[r²SCAN+rVV10] cubic Ba2ScZrO6 (Fm-3m), point defect Ti_Zr, 1 in 4: spin polarisation of the electronic states near the Fermi level = -53.73 %, total spin moment m_s of the cell = 3.942 μ_B, maximum spin magnetic moment on a single atom = 0.240 μ_B
[DFT-PBEsol] triclinic Pb2Sn3HgS6 (P1), neutral point defect S_Sn (site 1 of 3), 36-atom cell: average outward breathing displacement of the defect's nearest neighbours = 0.238 Å, greatest distance moved by any host atom = 0.679 Å
[DFT (LDA)] triclinic ordered YAgSTe0.5Se0.5 (P1): m_e* = 0.33 m₀
[DFT-HSE06] triclinic NaPSe3 (P-1): theoretical E_g = 1.87 eV